With r2SCAN meta-GGA, we obtain for a Ga atom (bonded to 5 O; 2.47 Å from the defect) at interstitial H (charge -1; as a hydroxyl; nearest metals Ga at 2.5 Å, Ga at 2.6 Å, In at 2.7 Å, In at 2.7 Å and In at 2.8 Å) in amorphous mixed oxide of indium, gallium and zinc in the atomic proportions 2:1:1 (remark: such values missed their lab check; a learned potential made the glass; metals trap two of the electrons, and in HSE06 such forms are almost never as stable as charge +1; includes a lasting rearrangement of the glass) a C_Q (e²qQ/h) of ⁷¹Ga of 19.6 MHz and an EFG asymmetry parameter η of 0.18.
With PBE0-D3(BJ)//ωB97X-D3(BJ), we obtain for the gas-phase dissociation MoCpH(CO) → MoCp(CO) + H (remark: not checked against measurements; a ground state's spin is unsure) a BDE at 0 K of 2.59 eV.
Calculations on a Ga atom (bonded to 4 O at 1.82 to 1.88 Å) in melt-quenched amorphous InGaZnO4 (quench rate 270 K/ps) (quenched sample no. 3, free of defects) with r2SCAN with semicore states (remark: such values missed their lab check; a learned potential made the glass) yield a C_Q (e²qQ/h) of ⁷¹Ga of -18.0 MHz.
Calculations on an ordered monolayer of the thiol C10H5F17S (R-SH → RS* + ½ H2, R = 1H,1H,2H,2H-perfluorodecyl) on bare (100)-oriented copper surface (coverage 2.63 molecules nm⁻², 1 per surface cell) with rev-vdW-DF2 (remark: not checked against measurements) yield a work function Φ of the uncoated substrate of 4.81 eV.
Calculations on the Nb_Mg defect in MgO (net charge +3 per defect, number density 1 x 10^20/cm^3, scattering by free charge carriers excluded) with r2SCAN + T-matrix and Boltzmann transport (remark: this method missed its lab check on dopants that give free carriers; the defect's scattering is probably a little low) yield a κ_L reduction at 300 K of 31 % and a defect contribution to the thermal resistivity at 300 K of 8.3 m K/kW.
Calculations on SiCl2N(CH3)2(a) → N(CH3)2(a) + SiCl2(a) at the Si-terminated Mo3Si(110) surface with harmonic transition-state theory on optB88-vdW//rev-vdW-DF2 (remark: the same calculation in rev-vdW-DF2 missed its lab check on barriers) yield a 200 °C forward rate constant, log10(k/s⁻¹) of 7.1, a 300 °C forward rate constant, log10(k/s⁻¹) of 8.2, a 400 °C forward rate constant, log10(k/s⁻¹) of 9.0 and a log10 of the reverse reaction rate per site in s⁻¹ at unit coverages and 300 °C of 10.8.
Calculations on the midpoint of the slip by 1/6[11-2] on (111) in a random fcc Ir0.25Rh0.75 alloy (without segregation) with PBEsol on r2SCAN geometries (remark: not checked against measurements) yield a gamma-surface energy (GSFE) of 574 mJ/m².
Calculations on the etch step (*Si)3Si(CH3) + H2O(g) + H2O(g) → (*Si)2Si(CH3)(OH) + *SiH + H2O(g) (H2O breaking the Si-Si back bond, with a second H2O as the proton's relay) on Si(111):CH3 (one CH3 bound to each first-layer Si) (simulation box with 1.15 nm² in-plane area) with r2SCAN+rVV10 (remark: its k-points omit Γ, so the gap may be too wide) yield a highest occupied level of the slab relative to the vacuum level before reaction of -4.10 eV, an energy of the lowest unoccupied state of the initial slab, referenced to vacuum of -2.71 eV, a vacuum-referenced energy of the slab's highest occupied state after reaction and desorption of any volatile product of -4.33 eV and a bottom of the slab's unoccupied states relative to vacuum at the end of the step, with any evolved gas removed of -2.88 eV.
Calculations on an additional copper atom in the amorphous Ru50Ti50 matrix (inserted into the largest voids, then relaxed, average over sites) with r2SCAN meta-GGA (remark: a learned potential made the glass) yield a Bader charge of Cu at rest of -0.66 e, an atoms-in-molecules (AIM) volume of Cu at its stable site of 14.2 Å^3, a magnetic moment of Cu at rest of 0.0 μB and a shortest Cu–X distance (X = any atom), relaxed geometry of 2.40 Å.
Calculations on Mg at the Σ5 (210)[001] symmetric tilt grain boundary in fcc Ir (on Ir sites, solute coverage 3.03 atoms/nm²) with PBEsol + SOC + Landauer transport (remark: the same calculation in r2SCAN missed its lab check on pure metals' clean boundaries; may not be converged) yield a change in specific resistance relative to the clean grain boundary of 0.198 fΩ m², an area-normalized resistance of 0.694 fΩ m², an average probability of electron reflection of 57.6 % and a specific Landauer conductance (per unit area) of 0.8297 ×10¹⁵ S/m².
With r2SCAN+rVV10, we obtain for polar orthorhombic ZrO2 (space group Pca2_1) with 3.12% of the cations replaced by Lu and 3.12% by Nb (fully relaxed at zero stress, one Zr30LuNbO64 special quasirandom structure, uniform switching path that exchanges the polar and spacer layers) (remark: the band's highest image may be no saddle; another path to the same state is lower) a cell volume per cation at the saddle point of 36.87 Å^3 and a calculated electronic band gap (at the transition state) of 4.11 eV.
Calculations on the reaction Hf* + F* + CH3OH(g) → Hf(OCH3)* + HF(g) at a top Hf atom (originally bonded to 6 F) on HfF4(100) surface (periodic surface cell, 1.52 nm² in area) with ωB97M-V//r2SCAN+rVV10 (remark: not checked against measurements) yield a ligand uptake energy (negative = exothermic) of -0.07 eV.
With HSE06 hybrid DFT, we obtain for magnesium- and germanium-codoped wurtzite AlN, with 12.5% and 12.5% of cation sites occupied, respectively (unstressed single-domain crystal, disorder represented by a single Al36Mg6Ge6N48 quasirandom cell) (remark: not checked against measurements) an e33 of 1.42 C m⁻², an e31 of -0.57 C m⁻², an e15 of -0.33 C m⁻² and a piezoelectric modulus e31,f of a laterally clamped film of -0.99 C m⁻².
Calculations on N on Ge's site next to a vacancy of Ge in diamond-cubic Ge [Fd-3m] (net spin 1 μB at charge 0 and 0 μB at charge -1) with DD-r2SCAN (remark: the spin is unsure; a lower electronic state was found; other motions may carry the capture; depends on the cell's size; such barriers missed their lab check, and real ones can be far lower) yield an activation barrier for capture of an electron at charge 0, Marcus model of 0.51 eV.
With r2SCAN meta-GGA, we obtain for NaTl-type LiCd (r2SCAN-relaxed structure) a specific Sharvin conductance, (001) plane of 0.748 ×10¹⁵ S/m², a specific Sharvin conductance, (110) plane of 0.725 ×10¹⁵ S/m² and a specific Sharvin conductance, (111) plane of 0.751 ×10¹⁵ S/m².
Calculations on a suspended (111)-oriented film, 3.01 nm in thickness, of RhAl [Pm-3m] (35-atomic-layer slab, Al termination on both surfaces, 300 K, current ∥ [10-1]) with RPBE on rescaled r2SCAN geometries (remark: not checked against measurements) yield a conductance per unit width in the ballistic limit (Fermi energy shifted by -0.2 eV) of 14.7 G₀/nm, a conductance per unit width in the ballistic limit (Fermi energy shifted by -0.1 eV) of 16.0 G₀/nm, a conductance per unit width in the ballistic limit (Fermi energy shifted by +0.1 eV) of 14.7 G₀/nm and a conductance per unit width in the ballistic limit (Fermi energy shifted by +0.2 eV) of 16.2 G₀/nm.